First-principles data

At the LDA level, the Zr₂Ni₄ZnAl (10-10) surface (P-3m1) (14.1 Å film) (remark: doubtful: it includes the strain energy of another functional's geometry) shows a surface energy of 2.6 J/m².